Computed values

Q: What does r2SCAN give for a dilute Cd solute in Ta2Nb5Co6 (space group R-3m)?
A: The enthalpy of solution of Cd substituting for Nb is 0.75 eV, the solution energy of Cd on the Nb site at saturation is 0.75 eV and the relaxation volume of Cd on the Nb site is 1.0 Å³.

Q: What does r2SCAN+rVV10 give for the indium aluminum telluride InAlTe2 (space group I4/mcm)?
A: The crystal density is 5.44 g/cm^3, the energy relative to the most stable decomposition products is -10 meV atom⁻¹ and the E_coh is 3.30 eV per atom.

Q: What does HSEsol give for CuZn2AlTe4 (space group I-42m)?
A: The average volume per atom is 27.4 Å³/atom.

Task: estimate the RPBE result for Cd2Nb2O7 (space group Fd-3m) (compare: mixture).
Answer: E_g (RPBE) 2.03 eV

Task: estimate the r2SCAN result for Ba3NiRuIrO9 (space group P-3m1).
Answer: largest site-resolved magnetic moment 1.72 μ_B, saturation magnetic polarisation J_s 0.06 T, abs((N_↑ − N_↓)/(N_↑ + N_↓)) at E_F 100 % and min(E_non-FM) − E_FM -12 meV per magnetic atom

Task: estimate the r2SCAN result for the (001) surface of LaPd6Te2 (space group I4mm).
Answer: r²SCAN adsorption energy of O 1.88 eV, r2SCAN-calculated adsorption energy E_ads for CO -1.14 eV and r²SCAN adsorption energy difference ΔE_O − ΔE_CO 3.022 eV

Task: estimate the r2SCAN+rVV10 result for the zirconium tin oxide ZrSnO3 (space group R-3).
Answer: calculated E_gap 2.36 eV

Task: estimate the RPBE result for BeGeSb2 (space group I-42d).
Answer: RPBE-calculated hydrogen adsorption energy ΔE_H* -0.14 eV, RPBE-calculated sulfur adsorption energy ΔE_S* -0.55 eV and RPBE adsorption energy difference E_ads(H) − E_ads(S) 0.42 eV

Task: estimate the r2SCAN result for Zr5NbC6 (space group C2/m).
Answer: r²SCAN adsorption energy of H -0.41 eV

Task: estimate the r2SCAN result for the (010) face of zirconium titanium tin oxide Zr2TiSnO8 (space group P2).
Answer: surface energy per unit area 1.36 J/m^2

Q: What does r2SCAN give for the scandium indium selenide ScInSe2 (space group R-3m)?
A: The crystal density is 5.17 g/cm^3, the energy relative to the most stable decomposition products is 40 meV atom⁻¹ and the E_coh is 4.23 eV per atom.

Q: What does r2SCAN give for the (104) face of Cu-Ag compound Cu7Ag (space group P4/mmm)?
A: The surface energy per unit area is 1.40 J/m^2.

Q: What does HSE06 give for Pb3SiO5 (space group P2_1)?
A: The net magnetization is 0.00 μ_B/atom.

Task: estimate the HSEsol result for the magnesium beryllium tin telluride Mg8Be7SnTe16 (space group P1) (spin-restricted).
Answer: formation energy from the elements -0.66 eV per atom

Task: estimate the r2SCAN result for interstitial boron (B_i) in lithium arsenide Li5As4 (space group C2/m) (remark: with the framework broken).
Answer: B binding energy (one added atom) -1.47 eV

Task: estimate the DD-r2SCANH with spin-orbit coupling result for the lead titanium oxide Pb3TiO5 (space group P2_1).
Answer: calculated E_gap 3.92 eV